ordered RbMg0.5Cd0.5As (P-4m2, no. 115) was studied in BEEF-vdW (remark: without LO-TO splitting), where its top optical phonon equals 237 cm-1.
AlMoSi (Fdd2, no. 43) (at the lattice parameters of TaAlSi) was studied in HSE06, where its density of states within about 0.2 eV of the Fermi level equals 0.469 states/eV per atom.